Relaxed structures from a DFT study of these cases:
- perovskite KTaO3 with 4 Na for K in 8 formula units; one quasi-random cell, stress-free
- perovskite NaTaO3; stress-free

They can include metastable forms, forms that only their symmetry keeps from distorting, and reference structures, such as a clean host or a free molecule. Many lattices were held, and may come from another functional. Learned potentials proposed many of the starting structures, and made any amorphous part.

A crystal, started in the perovskite structure (KNaTa2O6), relaxed in r2SCAN+rVV10 with the lattice free:
{"group": "Pmm2", "cell": {"a": 7.893, "b": 7.895, "c": 7.904}, "sites": [["K", "1a", 0, 0, 0.0013], ["K", "1a", 0, 0, 0.5011], ["K", "1b", 0, 0.5, 0.0012], ["K", "1c", 0.5, 0, 0.5012], ["Na", "1b", 0, 0.5, 0.5006], ["Na", "1c", 0.5, 0, 0.0005], ["Na", "1d", 0.5, 0.5, 0.5007], ["Na", "1d", 0.5, 0.5, 0.9993], ["O", "2e", 0.2701, 0, 0.2357], ["O", "2e", 0.2703, 0, 0.7671], ["O", "2f", 0.2304, 0.5, 0.2693], ["O", "2f", 0.2304, 0.5, 0.7337], ["O", "2g", 0, 0.2365, 0.7599], ["O", "2g", 0, 0.2367, 0.2429], ["O", "2h", 0.5, 0.2744, 0.2635], ["O", "2h", 0.5, 0.2745, 0.7396], ["O", "4i", 0.2432, 0.2381, 0.5014], ["O", "4i", 0.2649, 0.2671, 0.0014], ["Ta", "4i", 0.2512, 0.2518, 0.7506], ["Ta", "4i", 0.2513, 0.2518, 0.2514]]}

A crystal, started in the perovskite structure (KNaTa2O6), relaxed in LDA with the lattice free:
{"group": "Pmmm", "cell": {"a": 7.835, "b": 7.842, "c": 7.852}, "sites": [["K", "1a", 0, 0, 0], ["K", "1c", 0, 0, 0.5], ["K", "1d", 0.5, 0, 0.5], ["K", "1e", 0, 0.5, 0], ["Na", "1b", 0.5, 0, 0], ["Na", "1f", 0.5, 0.5, 0], ["Na", "1g", 0, 0.5, 0.5], ["Na", "1h", 0.5, 0.5, 0.5], ["O", "4u", 0, 0.2743, 0.2701], ["O", "4v", 0.5, 0.2248, 0.2275], ["O", "4w", 0.2324, 0, 0.2602], ["O", "4x", 0.2791, 0.5, 0.2359], ["O", "4y", 0.2325, 0.2426, 0], ["O", "4z", 0.2721, 0.2658, 0.5], ["Ta", "8A", 0.2518, 0.2511, 0.2496]]}

A crystal, started in the perovskite structure (KNaTa2O6), loosely relaxed in PBEsol with the lattice free:
{"group": "Pmmm", "cell": {"a": 7.925, "b": 7.929, "c": 7.93}, "sites": [["K", "1b", 0.5, 0, 0], ["K", "1f", 0.5, 0.5, 0], ["K", "1g", 0, 0.5, 0.5], ["K", "1h", 0.5, 0.5, 0.5], ["Na", "1a", 0, 0, 0], ["Na", "1c", 0, 0, 0.5], ["Na", "1d", 0.5, 0, 0.5], ["Na", "1e", 0, 0.5, 0], ["O", "4u", 0, 0.2369, 0.256], ["O", "4v", 0.5, 0.256, 0.2458], ["O", "4w", 0.2586, 0, 0.2587], ["O", "4x", 0.239, 0.5, 0.2421], ["O", "4y", 0.2408, 0.2416, 0], ["O", "4z", 0.2537, 0.2542, 0.5], ["Ta", "8A", 0.249, 0.2488, 0.2502]]}
